{"formula": "reaction Ir(MeCp)(cod)* → Ir(cyclo[CCH2CH2CHCHCH2CH2CH])(MeCp)* + H* on Ir(111) precovered with 5.6 NH per nm²", "case": "1.61 nm² cell, cod: 1,5-cyclooctadiene", "xc": "harmonic transition-state theory on rev-vdW-DF2", "remark": "this method missed its lab check on clean surfaces' barriers; the layer has a lower arrangement that the search missed; the search may have missed a lower arrangement of the layer; any barrier to entering the layer is left out; may be too fast, as any rise to the separated fragments isn't counted", "log10(s_r) at 300 °C, with s_r the reactive sticking coefficient without blocking by the layer": -4.8}
{"formula": "gaseous CClBr", "case": "name: bromochloromethylene", "xc": "B2GP-PLYP-D3(BJ)//ωB97X-D3(BJ)", "remark": "not checked against measurements", "vertical EA [eV]": 1.41, "AEA [eV]": 1.80, "anion vertical electron detachment energy (VEDE) [eV]": 2.13}